DFT results

Calculations on Al(CH3)3Br on Al-terminated ZrAl3(110) with the ZrAl₃-type (D0₂₃) structure with rev-vdW-DF2 (remark: this method missed its lab check) yield a formation energy (against Al(s), HBr(g), CH4(g) and H2(g)) of -0.43 eV.
With RPBE//rev-vdW-DF2, we obtain for CH2CHCH adsorbed on (110)-oriented, Al/Ir-terminated IrAl after predeposition of 3.9 Al atoms per nm² (lateral cell area: 1.02 nm²) (remark: the same calculation in rev-vdW-DF2 missed its lab check on clean surfaces) a formation energy (against CH4(g) and H2(g)) of 2.56 eV and a change in adsorption energy from the clean surface (positive if weaker) of -1.25 eV.
Calculations on MoBr adsorbed on silicon-terminated Mo3Si(110) after deposition of 14.8 at./nm² of silicon (lateral cell area: 1.35 nm²) with optB88-vdW//rev-vdW-DF2 (remark: the same calculation in rev-vdW-DF2 missed its lab check on clean surfaces; the surface itself rearranges; the layer has a lower arrangement that the search missed) yield a formation energy (against Mo(s), HBr(g) and H2(g)) of -1.35 eV and a change in adsorption energy from the clean surface (positive if weaker) of -0.37 eV.
Calculations on a near-interfacial Al atom occupying one Si site in a stack of SiO2 on the polar planes of 4H-SiC (3.2 Å into the 4H-SiC from interface 1, the Si face, (0001), of 4H-SiC against SiO2, at a site bonded to 4 C, Fermi level at the VBM of 4H-SiC, against fcc Al and Si) with r2SCAN (remark: one site in one model; not checked against measurements) yield a formation energy (charge -1) of 1.65 eV.
Calculations on an O vacancy near the interface of amorphous Al2O3 on β-Ga2O3(-201) (1.4 Å into the amorphous Al2O3 from interface 1, at a site bonded to 3 Al, Fermi level at the VBM of β-Ga2O3, against O2 molecules) with HISS (remark: one site in one model; a lower structure may be missing; not checked against measurements) yield a formation energy (charge +2) of -1.86 eV.
Calculations on interstitial H near Si3N4 on polar Al0.25Ga0.75N faces (2.0 Å into the Al0.25Ga0.75N from interface 2, the N face, (000-1), of Al0.25Ga0.75N against Si3N4, bonded to 1 N at charge +1, bonded to 3 Al at charge -1, Fermi level at the VBM of Al0.25Ga0.75N, against H2 molecules) with HSE06 (remark: one site in one model; not checked against measurements) yield a formation energy (charge +1) of -1.85 eV, a formation energy (charge 0) of 2.65 eV and a formation energy (charge -1) of 4.49 eV.
Calculations on SiH3SiH2 adsorbed on Mo(110) precovered with 2.3 (Cp) per nm² (1.75 nm² cell) with optB88-vdW//rev-vdW-DF2 (remark: the same calculation in rev-vdW-DF2 missed its lab check on clean surfaces; an adsorbate has partly split; an adsorbed state may be short-lived) yield a formation energy (against SiH4(g) and H2(g)) of -3.32 eV.
Calculations on a Si vacancy near the interface of a ZrO2/SiO2 stack on Si(001) (interface 1 (upper (001) face of Si, against SiO2), 1.7 Å into the Si, site coordinated by 4 Si, E_F at VBM of Si, Si reference) with r2SCAN (remark: one site in one model; a nearby site is lower; a lower state of another sort isn't counted; the defect moves or rebonds away from this site; includes a wider rearrangement of the stack; not checked against measurements) yield a formation energy (charge +1) of 3.34 eV.
Calculations on HCO adsorbate on Mo5Si3(110), Si-terminated with RPBE//rev-vdW-DF2 (remark: the same calculation in rev-vdW-DF2 missed its lab check) yield a formation energy (against CH4(g), H2O(g) and H2(g)) of 1.98 eV.
Calculations on cyclic CCHCHCHCCHCHCH adsorbed on the Rh(100) surface with rev-vdW-DF2 (remark: this method missed its lab check) yield a formation energy (against CH4(g) and H2(g)) of 7.32 eV.
With rev-vdW-DF2, we obtain for CH2CHCH2 adsorbed on Si-terminated MnP-type RhSi(011) (axes b < a < c) precovered with 15.2 Si per nm² (1.58 nm² cell) (remark: this method missed its lab check on clean surfaces) a formation energy (against CH4(g) and H2(g)) of 1.94 eV and a change in adsorption energy from the clean surface (positive if weaker) of -0.22 eV.
With r2SCAN, we obtain for a germanium vacancy (V_Ge) near the interface of SiO2 with (001)-oriented Si0.5Ge0.5 biaxially strained to match silicon (d = 3.7 Å into Si0.5Ge0.5, interface 1, 1 Ge + 3 Si neighbours bonded to the site, E_F at VBM of Si0.5Ge0.5, Ge reference) (remark: one site in one model; not checked against measurements) a formation energy (charge 0) of 2.18 eV, a formation energy (charge -1) of 2.47 eV and a formation energy (charge -2) of 2.96 eV.
Calculations on an O interstitial near the HfO2/GaN(0001) interface (0.3 Å into the GaN from interface 1, the Ga face, (0001), of GaN against HfO2, bonded to 1 Ga + 1 N at charge 0, bonded to 1 Ga + 2 Hf at charge -2, Fermi level at the VBM of GaN, against O2 molecules) with r2SCAN (remark: one site in one model; the defect moves or rebonds away from this site; its depth differs with its charge; not checked against measurements) yield a formation energy (charge -1) of 1.40 eV and a formation energy (charge -2) of 1.50 eV.
Calculations on SiHCl2 adsorbed on Si-terminated TaSi2(10-12) precovered with 9.2 Cl per nm² (1.53 nm² cell) with r2SCAN+rVV10//rev-vdW-DF2 (remark: the same calculation in rev-vdW-DF2 missed its lab check on clean surfaces; the surface itself rearranges; the layer rearranges into a higher form than its reference, and a lower one may exist; an adsorbed state may be short-lived; the layer has a lower arrangement that the search missed; may include a further rebuilding of the surface; the layer is metastable) yield a formation energy (against HCl(g), SiH4(g) and H2(g)) of -0.96 eV and a change in adsorption energy from the clean surface (positive if weaker) of 1.61 eV.
Calculations on Cu(CH3) on Al/Cu-terminated θ-CuAl2(101) with RPBE//rev-vdW-DF2 (remark: the same calculation in rev-vdW-DF2 missed its lab check) yield a formation energy (against Cu(s), CH4(g) and H2(g)) of 0.79 eV.
Calculations on nitrogen on the oxygen site near the interface of SiO2 on polar-face Al0.25Ga0.75N (2.2 Å into the amorphous SiO2 from interface 1, the metal face, (0001), of Al0.25Ga0.75N against SiO2, at a site bonded to 2 Si, Fermi level at the VBM of Al0.25Ga0.75N, against N2 molecules and O2 molecules) with HISS (remark: one site in one model; not checked against measurements) yield a formation energy (charge +1) of 3.64 eV and a formation energy (charge 0) of 5.27 eV.
With RPBE//rev-vdW-DF2, we obtain for CH2CH2I on the methylcyclopentadienyl-modified Ir(111) slab (initial MeCp surface density 1.9 per nm²) (lateral cell area: 1.61 nm²) (remark: the same calculation in rev-vdW-DF2 missed its lab check on clean surfaces) a formation energy (against CH4(g), HI(g) and H2(g)) of 2.39 eV.
With optB88-vdW//rev-vdW-DF2, we obtain for Al(CH3CH(CH2)CH3)2 on the Al termination of NiAl(100) (remark: the same calculation in rev-vdW-DF2 missed its lab check; some starts fell apart, so it may be short-lived) a formation energy (against Al(s), CH4(g) and H2(g)) of 3.33 eV.
Calculations on interstitial hydrogen in amorphous indium titanium oxide (In:Ti = 5:1) (mean over sites, E_F = E_c, versus ½H2) with DD-PBE0 (remark: a learned potential made the glass; not checked against measurements; single trapped electrons weren't searched, and may be lower in hybrids; some of its traps are shallow in r2SCAN, and may ionise in a larger cell) yield a formation energy (charge -1) of 0.13 eV.
With r2SCAN+rVV10//rev-vdW-DF2, we obtain for the COOH/HfSi(210) adsorption system (Si-terminated surface, crystal axes chosen so that b < c < a) (remark: the same calculation in rev-vdW-DF2 missed its lab check) a formation energy (against H2O(g), CH4(g) and H2(g)) of 1.25 eV.
With HSE06, we obtain for oxygen vacancy near the HfSiO4/Si(001) interface (5.6 Å into the amorphous HfSiO4 from interface 1, the upper (001) face of Si against HfSiO4, at a site bonded to 1 Hf + 1 Si, Fermi level at the VBM of Si, against O2 molecules) (remark: one site in one model; not checked against measurements) a formation energy (charge +1) of 5.92 eV and a formation energy (charge 0) of 5.62 eV.
With RPBE//rev-vdW-DF2, we obtain for SiIOH on the Mo/Si-terminated (110) surface of tetragonal MoSi2 (remark: the same calculation in rev-vdW-DF2 missed its lab check; some starts fell apart, so it may be short-lived) a formation energy (against H2O(g), SiH4(g), HI(g) and H2(g)) of -1.93 eV.
Calculations on the O2 interstitial in amorphous In-Zn oxide with a cation ratio of In:Zn = 1:1 (at a site beside a void where it rests at charge 0 as a triplet O2 molecule, with O bonded to In at 2.58 Å, and O bonded to Zn at 2.19 Å, Fermi level at the conduction band minimum, against O2 gas) with HSE06 (relaxed in HSE06) (remark: a learned potential made the glass; not checked against measurements, and a related check on crystals missed; without dispersion; one site in one model; includes a lasting rearrangement of the glass) yield a formation energy (charge -1) of 1.00 eV.
With HISS, we obtain for the F_O defect in a-In-Zn-O (In/Zn = 1/3) (n-type limit (E_F at the CBM), ½F2 and ½O2 reservoirs, O site with pre-defect bonds Zn–O 1.93, 2.02, 2.03 Å and In–O 2.11 Å) (remark: a learned potential made the glass; not checked against measurements; one site in one model) a formation energy (charge +1) of -0.23 eV.
Calculations on SiH2CH3 adsorbed on Ru/Si-terminated CsCl-type RuSi(110) precovered with 2.1 tmm per nm² (0.97 nm² cell, tmm: trimethylenemethane) with RPBE//rev-vdW-DF2 (remark: the same calculation in rev-vdW-DF2 missed its lab check on clean surfaces) yield a formation energy (against CH4(g), SiH4(g) and H2(g)) of -0.25 eV and a change in adsorption energy from the clean surface (positive if weaker) of 0.18 eV.
With optB88-vdW//rev-vdW-DF2, we obtain for the H adatom on Al/Sc-terminated Al3Sc(111) at an initial I coverage of 6.0 nm⁻² (lateral cell area: 1.16 nm²) (remark: the same calculation in rev-vdW-DF2 missed its lab check on clean surfaces) a formation energy (against H2(g)) of -0.30 eV and a change in adsorption energy from the clean surface (positive if weaker) of 0.13 eV.
Calculations on extra O atom at an interstitial site near the amorphous Al2O3/amorphous SiO2 interface (5.5 Å inside a-Al2O3 from interface 2, coordinated by 1 O (q = +2) or 2 Al (q = -2), E_F = E_V of a-Al2O3, O2 molecule reference) with HSE06 (remark: one site in one model; the defect moves or rebonds away from this site; not converged with the cell's size; its depth differs with its charge; not checked against measurements) yield a formation energy (charge -2) of 5.00 eV.
Calculations on CH2OH adsorbate on Ni2Al3(10-11), Al-terminated with rev-vdW-DF2 (remark: this method missed its lab check) yield a formation energy (against CH4(g), H2O(g) and H2(g)) of 0.17 eV.
With r2SCAN+rVV10, we obtain for an O vacancy near the interface of amorphous Al2O3 on monolayer MoS2 (interface 2, 3.8 Å into a-Al2O3, site CN = 3 (Al), ε_F at VBM of ML-MoS2, μ set by the O2 molecule) (remark: one site in one model; not converged with the cell's size; not checked against measurements) a formation energy (charge +1) of 4.62 eV.
Calculations on TaI adsorbed on Al-terminated Al3Ta(110) precovered with 9.3 C per nm² (1.4 nm² cell) with r2SCAN+rVV10//rev-vdW-DF2 (remark: the same calculation in rev-vdW-DF2 missed its lab check on clean surfaces; the surface itself rearranges; the layer rearranges into a lower form than its reference; the layer has a lower arrangement that the search missed; the search may have missed a lower arrangement of the layer; may include a further rebuilding of the surface) yield a formation energy (against Ta(s), HI(g) and H2(g)) of -2.41 eV and a change in adsorption energy from the clean surface (positive if weaker) of -2.21 eV.
With HSE06, we obtain for interstitial chlorine in amorphous Ga2O3 (at a site where it rests at charge -1 as a chloride ion, with Cl bonded to Ga at 2.33 Å, Fermi level at the conduction band minimum, against ½Cl2) (remark: a learned potential made the glass; not checked against measurements; one site in one model; includes a lasting rearrangement of the glass) a formation energy (charge -1) of -1.77 eV.
Calculations on the O2 interstitial in amorphous In-Zn oxide with a cation ratio of In:Zn = 1:2 (at a site beside a void where it rests at charge 0 as a triplet O2 molecule, with O bonded to Zn at 2.44 Å, and O bonded to Zn at 2.21 Å, Zn at 2.38 Å, Fermi level at the conduction band minimum, against O2 gas) with DD-PBE0 (remark: a learned potential made the glass; not checked against measurements, and a related check on crystals missed; without dispersion; one site in one model) yield a formation energy (charge -1) of 0.21 eV and a formation energy (charge -2) of -0.07 eV.